fivefold-coordinated site on ScF₃(100), ligand transfer F* + AlCl(CH3)2 → Cl* + AlF(CH3)2, which hands Cl to a top Sc atom (originally bonded to 5 F), 1.62 nm² cell by rev-vdW-DF2//r2SCAN+rVV10 (remark: not checked against measurements) => most strongly bound state energy found, relative to the isolated reactants -2.36 eV, reaction energy from the most strongly bound state found to the separated products 2.25 eV
MgF₂(110) slab, ligand transfer F* + AlCl3 → Cl* + AlFCl2, which hands Cl to a top Mg atom (originally bonded to 5 F), 1.58 nm² cell by HSE06-D3(BJ)//r2SCAN+rVV10 (remark: not checked against measurements) => most strongly bound state energy found, relative to the isolated reactants -2.70 eV